Calculated properties

When IrMo(110) surface in P4/mmm (7.7 Å film) is calculated with PBEsol, the surface energy is 3.54 J/m2.
We ran PBEsol on Mg6SSe2Te3 in P31m and found that its mean electron mass is 0.21 m_e.
When Ga replacing B in BPt2Sr in P3212 (1 in 9) is calculated with r2SCAN, the lattice constant a is 5.762 Å, the lattice constant c is 7.494 Å, the mean distance from the doped site to its 4 nearest neighbours is 2.437 Å and the change in volume per atom is 2.396 %.
We ran MACE-MPA-0 (machine-learned potential) on Hf2Si2TaZr(110) surface in Fmm2 (4.5 Å film) and found that its surface energy is 1.88 J/m2.
When TaW5(100) surface in C2/m (14.3 Å film) is calculated with PBEsol (remark: doubtful), the density of states within about 0.2 eV of the Fermi level is 0.674 states/eV per atom.
When CdS3Zn2 in R3m is calculated with BLYP (remark: doubtful: it includes the strain energy of another functional's geometry), the energy of formation is -0.81 eV/atom.
We ran PBEsol on As2CuMg2O8(001) surface in P-1 (6.2 Å film) and found that its ionization energy is 7.11 eV.
We ran LDA on CuPt4Sn in C2/m and found that its density of states within about 0.2 eV of the Fermi level is 0.525 states/eV per atom.